Simulation summary

1. amorphous Ga-Zn oxide (Ga:Zn = 1:5), Zn atom (bonded to 4 O; 3.90 Å from the defect) at an O vacancy (charge 0; the missing O was bonded to 1 Ga and 2 Zn; nearest metals Zn at 1.6 Å, Zn at 1.6 Å, Ga at 1.6 Å, Zn at 3.2 Å and Zn at 3.4 Å): LAK on r²SCAN geometries (remark: such values missed their lab check; a learned potential made the glass) quadrupole coupling C_Q of ⁶⁷Zn 27.5 MHz
2. amorphous Ga-Zn oxide (Ga:Zn = 1:1), Zn atom (bonded to 4 O; 3.28 Å from the defect) at an O vacancy with one H 3.9 Å away (charge -1; as H on metal; the missing O was bonded to 3 Ga; the metals nearest to the vacant site are Ga at 1.3 Å, Ga at 1.5 Å, Zn at 1.8 Å, Zn at 3.2 Å and Zn at 3.3 Å): HSE06 on r²SCAN geometries (remark: such values missed their lab check; a learned potential made the glass; metals trap two of the electrons) quadrupole coupling C_Q of ⁶⁷Zn 25.0 MHz
3. non-crystalline Ga-Zn oxide of metal composition Ga:Zn = 1:2, Zn atom (bonded to 4 O; 2.82 Å from the defect) at interstitial H (charge +1; as a hydroxyl; nearest metals Ga at 2.5 Å, Zn at 2.5 Å, Zn at 2.8 Å, Ga at 3.0 Å and Zn at 3.3 Å): LAK on r²SCAN geometries (remark: such values missed their lab check; a learned potential made the glass; includes a lasting rearrangement of the glass) quadrupole coupling C_Q of ⁶⁷Zn -12.3 MHz
4. non-crystalline In-Zn oxide of metal composition In:Zn = 1:5, Zn atom (bonded to 4 O at 1.93 to 1.99 Å) (the higher in coupling of 2 such), pristine, quenched model 4: r²SCAN with semicore states (remark: such values missed their lab check; a learned potential made the glass) quadrupole coupling C_Q of ⁶⁷Zn 13.1 MHz